Calculated properties

TiTaW₂ in Cmm2, no. 35, (010) surface plane, d_slab = 6.8 Å / LDA / theoretical electronic band gap: 0.00 eV
ordered Cs₀.₅K₁.₅S₃ in Cm, no. 8 / PET-OMAD-S+D3(BJ) (machine-learned potential) / average volume per atom: 25.6 Å³ per atom